| Formula | Symmetry | Case | Method | Calculated band gap [eV] |
|---|---|---|---|---|
| CsRbHCl | R3m | +1.6% (0001) biaxial strain, out-of-plane dimension fixed | GW (G₀W₀@PBE) | 5.42 |